[LC-ωPBE-D3(BJ)/SMD//B3LYP-D4] Si–Si bond breaking by HF attack on Si(OH)3-SiH(SiH3)2 in water (cluster model for Si), 3 additional explicit water molecules, 1 M etchant, associative mechanism (remark: this method missed its lab check): Gibbs energy of the reactant complex relative to the separated reactants (25 °C) = 20.7 kJ/mol, Gibbs energy of the first transition state relative to the separated reactants (Si-F forms, 25 °C) = 53.2 kJ/mol, Gibbs energy of the first intermediate relative to the separated reactants (adduct, 25 °C) = 40.2 kJ/mol, Gibbs energy of the second transition state relative to the separated reactants (Si-Si breaks, 25 °C) = 80.3 kJ/mol, Gibbs energy of the second intermediate relative to the separated reactants (with the bond broken and a new group on the center, 25 °C) = 56.6 kJ/mol, Gibbs energy of the product complex relative to the separated reactants (25 °C) = -91.4 kJ/mol
[ωB97M-V/SMD//B3LYP-D4] oxidation of the Ge–Ge bond in the Ge model cluster GeH2(GeH3)-GeH3 by aqueous H2O2, one-step oxidation, [etchant] = 1 M, 2 extra explicit H2O (remark: this method missed its lab check): Gibbs energy of the reactant complex relative to the separated reactants (25 °C) = 26.4 kJ/mol, Gibbs energy of the transition state relative to the separated reactants (2 Ge-O bonds form, Ge-Ge breaks and O-O breaks, 25 °C) = 167.4 kJ/mol, Gibbs energy of the product complex relative to the separated reactants (25 °C) = -331.5 kJ/mol
[PBE0-D3(BJ)/SMD//B3LYP-D4] solution-phase oxidation by HO2⁻ of the Si–Si linkage in SiH2(SiH3)–SiH3 (a cluster mimicking silicon, with water as solvent), extra explicit H2O: 2, etchant: 1 mol/L, reaction type: multistep oxidation (remark: this method missed its lab check): Gibbs energy of the reactant complex relative to the separated reactants (25 °C) = 34.2 kJ/mol, Gibbs energy of the intermediate relative to the separated reactants (with the bond whole, 25 °C) = 27.0 kJ/mol, Gibbs energy of the second transition state relative to the separated reactants (Si-O forms, Si-Si breaks, O-O breaks and H transfer, 25 °C) = 51.3 kJ/mol, Gibbs energy of the product complex relative to the separated reactants (25 °C) = -469.9 kJ/mol
[ωB97M-V/C-PCM//B3LYP-D4] the aqueous cleavage of the Si-O bond of Si(OSiH3)3-OH (a cluster model of SiO2) by water (helped by acetic acid), 3 further explicit waters, etchant at 1 mol/L, associative path (remark: this method missed its lab check): Gibbs energy of the reactant complex relative to the separated reactants (25 °C) = 18.7 kJ/mol, Gibbs energy of the first transition state relative to the separated reactants (Si-O forms, 25 °C) = 56.0 kJ/mol, Gibbs energy of the intermediate relative to the separated reactants (adduct, 25 °C) = 55.2 kJ/mol, Gibbs energy of the second transition state relative to the separated reactants (Si-O breaks and 2 H transfers, 25 °C) = 73.8 kJ/mol, Gibbs energy of the product complex relative to the separated reactants (25 °C) = 23.4 kJ/mol
[PBE0-D3(BJ)/SMD//B3LYP-D4] aqueous cleavage of the Ti-N bond of Ti(NH2)3-NHTi(NH2)3 (a cluster model of a nitrogen-rich nitride of Ti) by acid hydrolysis with H3O⁺, microsolvated by 3 additional H2O, c(etchant) = 1 mol/L, bond hydrolysis (remark: this method missed its lab check; includes the metal's uptake of water; the metal may hold too few waters; forms with a further bridge, which can be much lower, were left out): Gibbs energy of the reactant complex relative to the separated reactants (25 °C) = -485.7 kJ/mol, Gibbs energy of the transition state relative to the separated reactants (Ti-N breaks, 25 °C) = -443.0 kJ/mol, Gibbs energy of the product complex relative to the separated reactants (25 °C) = -486.0 kJ/mol
[ωB97M-V/C-PCM//B3LYP-D4] the aqueous cleavage of the Si-Ge bond of SiH(GeH3)(OH)-GeH3 (a cluster model of SiGe) by HF2⁻ with NH4⁺, 3 further explicit waters, etchant at 1 mol/L, its parts already together, associative path (remark: this method missed its lab check): Gibbs energy of the reactant complex relative to the separated reactants (25 °C) = 31.4 kJ/mol, Gibbs energy of the first transition state relative to the separated reactants (Si-F forms, 25 °C) = 59.4 kJ/mol, Gibbs energy of the first intermediate relative to the separated reactants (adduct, 25 °C) = 41.3 kJ/mol, Gibbs energy of the second transition state relative to the separated reactants (Si-Ge breaks, 25 °C) = 67.4 kJ/mol, Gibbs energy of the second intermediate relative to the separated reactants (with the bond broken and a new group on the center, 25 °C) = 44.0 kJ/mol, Gibbs energy of the third transition state relative to the separated reactants (3 H transfers, 25 °C) = 42.6 kJ/mol
[ωB97M-V/SMD//B3LYP-D4] water-induced Ge–Si bond scission in aqueous Ge(SiH3)(OH)F-SiH3 (a molecular model of SiGe), in neat water with 3 additional explicit waters, associative route (remark: this method missed its lab check): Gibbs energy of the reactant complex relative to the separated reactants (25 °C) = 14.4 kJ/mol, Gibbs energy of the first intermediate relative to the separated reactants (adduct, 25 °C) = 65.4 kJ/mol, Gibbs energy of the second transition state relative to the separated reactants (Ge-Si breaks, 25 °C) = 158.3 kJ/mol, Gibbs energy of the second intermediate relative to the separated reactants (with the bond broken and a new group on the center, 25 °C) = 155.6 kJ/mol, Gibbs energy of the product complex relative to the separated reactants (25 °C) = -12.6 kJ/mol
[ωB97M-V/SMD//B3LYP-D4] the aqueous cleavage of the Si-Ge bond of SiH3-GeH3 (a cluster model of SiGe) by water (helped by H3PO4), 3 further explicit waters, etchant at 1 mol/L, direct path with no adduct (remark: this method missed its lab check): Gibbs energy of the reactant complex relative to the separated reactants (25 °C) = 28.8 kJ/mol, Gibbs energy of the first transition state relative to the separated reactants (Si-O forms, Si-Ge breaks and H transfer, 25 °C) = 120.1 kJ/mol, Gibbs energy of the intermediate relative to the separated reactants (with the bond broken and a new group on the center, 25 °C) = 108.1 kJ/mol, Gibbs energy of the product complex relative to the separated reactants (25 °C) = -32.8 kJ/mol
[r2SCAN-D4/SMD//B3LYP-D4] aqueous reaction in which ethaneperoxoic acid oxidizes SiH2(OH)-H at its Si–H bond, extra explicit H2O: 3, etchant: 1 mol/L, reaction type: multistep oxidation (remark: this method missed its lab check): Gibbs energy of the reactant complex relative to the separated reactants (25 °C) = 14.3 kJ/mol, Gibbs energy of the first transition state relative to the separated reactants (Si-O forms and 2 H transfers, 25 °C) = 52.4 kJ/mol, Gibbs energy of the first intermediate relative to the separated reactants (adduct, 25 °C) = 53.0 kJ/mol, Gibbs energy of the second intermediate relative to the separated reactants (adduct, 25 °C) = 30.8 kJ/mol, Gibbs energy of the third transition state relative to the separated reactants (H-O forms, Si-H breaks, O-O breaks and 3 H transfers, 25 °C) = 49.1 kJ/mol, Gibbs energy of the product complex relative to the separated reactants (25 °C) = -423.8 kJ/mol
[r2SCAN-D4/SMD//B3LYP-D4] aqueous cleavage of the Si-Si bond of SiH(OSiH3)(SiH3)-SiH3 (a cluster model of silicon's native oxide) by F⁻ with NH4⁺, reactants plus 3 explicit H2O, preformed etchant complex conc. 1 M, associative mechanism (remark: this method missed its lab check): Gibbs energy of the reactant complex relative to the separated reactants (25 °C) = 17.9 kJ/mol, Gibbs energy of the first intermediate relative to the separated reactants (adduct, 25 °C) = 32.1 kJ/mol, Gibbs energy of the second intermediate relative to the separated reactants (with the bond broken and a new group on the center, 25 °C) = 66.4 kJ/mol, Gibbs energy of the third transition state relative to the separated reactants (2 H transfers, 25 °C) = 67.7 kJ/mol, Gibbs energy of the product complex relative to the separated reactants (25 °C) = -63.0 kJ/mol
[r2SCAN-D4/SMD//B3LYP-D4] the aqueous cleavage of the Sn-O bond of SnF3-OSn(OH)3 (a cluster model of SnO2) by acid hydrolysis with H3O⁺, 3 further explicit waters, etchant at 1 mol/L, hydrolysis (remark: this method missed its lab check; includes the metal's uptake of water; the metal may hold too few waters; forms with a further bridge, which can be much lower, were left out): Gibbs energy of the reactant complex relative to the separated reactants (25 °C) = -161.8 kJ/mol, Gibbs energy of the transition state relative to the separated reactants (Sn-O breaks and H transfer, 25 °C) = -98.3 kJ/mol, Gibbs energy of the product complex relative to the separated reactants (25 °C) = -131.9 kJ/mol
[PBE0-D3(BJ)/SMD//B3LYP-D4] the aqueous cleavage of the Ge-Ge bond of GeH(OH)2-GeH3 (a cluster model of germanium) by HF with H3O⁺, 3 further explicit waters, etchant at 1 mol/L, its parts already together, associative path (remark: this method missed its lab check): Gibbs energy of the reactant complex relative to the separated reactants (25 °C) = 5.1 kJ/mol, Gibbs energy of the first intermediate relative to the separated reactants (adduct, 25 °C) = 68.7 kJ/mol, Gibbs energy of the second transition state relative to the separated reactants (Ge-Ge breaks, 25 °C) = 158.8 kJ/mol, Gibbs energy of the second intermediate relative to the separated reactants (with the bond broken and a new group on the center, 25 °C) = 148.7 kJ/mol, Gibbs energy of the third transition state relative to the separated reactants (2 H transfers, 25 °C) = 144.7 kJ/mol, Gibbs energy of the product complex relative to the separated reactants (25 °C) = 13.9 kJ/mol
[ωB97M-V/SMD//B3LYP-D4] the aqueous cleavage of the In-O bond of In(OH)F(H2O)-OIn(OH)2(H2O) (a cluster model of In2O3) by HF, 3 further explicit waters, etchant at 1 mol/L, a path on which the metal first binds the new group (remark: this method missed its lab check; includes the metal's uptake of water; the metal may hold too few waters; forms with a further bridge, which can be much lower, were left out): Gibbs energy of the reactant complex relative to the separated reactants (25 °C) = -82.0 kJ/mol, Gibbs energy of the first transition state relative to the separated reactants (In-F forms, 25 °C) = -48.3 kJ/mol, Gibbs energy of the product complex relative to the separated reactants (25 °C) = -63.9 kJ/mol
[ωB97M-V/SMD//B3LYP-D4] aqueous cleavage of the Ge-Ge bond of Ge(OH)2-Ge on an edge of a ten-atom cage cut from germanium and capped with H, as on a (100) face (a cluster model of germanium) by OH⁻, 3 additional explicit water molecules, 1 M etchant, associative mechanism (remark: this method missed its lab check): Gibbs energy of the reactant complex relative to the separated reactants (25 °C) = 5.9 kJ/mol, Gibbs energy of the first transition state relative to the separated reactants (Ge-O forms, 25 °C) = 37.8 kJ/mol, Gibbs energy of the first intermediate relative to the separated reactants (adduct, 25 °C) = 29.3 kJ/mol, Gibbs energy of the second transition state relative to the separated reactants (Ge-Ge breaks, 25 °C) = 54.9 kJ/mol, Gibbs energy of the second intermediate relative to the separated reactants (with the bond broken and a new group on the center, 25 °C) = 30.3 kJ/mol, Gibbs energy of the third transition state relative to the separated reactants (H transfer, 25 °C) = 76.0 kJ/mol
[LC-ωPBE-D3(BJ)/SMD//B3LYP-D4] SiH(OH)2-SiH3 silicon model cluster with its Si-Si bond oxidized by H2O2 + F⁻ in aqueous solution, +3 explicit H2O, [preassociated etchant] = 1 M, stepwise oxidation (remark: this method missed its lab check): Gibbs energy of the reactant complex relative to the separated reactants (25 °C) = 4.4 kJ/mol, Gibbs energy of the first transition state relative to the separated reactants (Si-O forms and H transfer, 25 °C) = 58.9 kJ/mol, Gibbs energy of the intermediate relative to the separated reactants (adduct, 25 °C) = 54.0 kJ/mol, Gibbs energy of the second transition state relative to the separated reactants (Si-O forms, Si-Si breaks, O-O breaks and 2 H transfers, 25 °C) = 81.6 kJ/mol, Gibbs energy of the product complex relative to the separated reactants (25 °C) = -529.3 kJ/mol
[PBE0-D3(BJ)/SMD//B3LYP-D4] H3PO4 attack on a Si(OH)3-OSiH3 cluster representing SiO2 with Si–O bond rupture in aqueous medium, 6 additional explicit water molecules, 1 M etchant, associative mechanism (remark: this method missed its lab check): Gibbs energy of the reactant complex relative to the separated reactants (25 °C) = 12.9 kJ/mol, Gibbs energy of the first transition state relative to the separated reactants (Si-O forms, 25 °C) = 56.7 kJ/mol, Gibbs energy of the first intermediate relative to the separated reactants (adduct, 25 °C) = 48.8 kJ/mol, Gibbs energy of the third transition state relative to the separated reactants (Si-O breaks, 25 °C) = 72.2 kJ/mol, Gibbs energy of the product complex relative to the separated reactants (25 °C) = 27.9 kJ/mol